Computed values

Calculations on the (100) surface of BaRh2In5 in Immm (ending in BaRh2In5 over BaRh2In5) with r2SCAN yield a work function of 3.75 eV.

Calculations on NiHfGe(1 0 0) surface in Pnma, #62 (outermost layer Hf, subsurface Ni) with r2SCAN yield a work function of 2.97 eV.

Calculations on V3Te(1 1 1) surface in Pm-3n, #223 (outermost layer Te, subsurface 3 V) with r2SCAN yield a work function of 3.90 eV.

Calculations on the (100) surface of MnTa2Se4 in C2/m (ending in half a plane of Mn over Se) with r2SCAN yield a work function of 3.68 eV.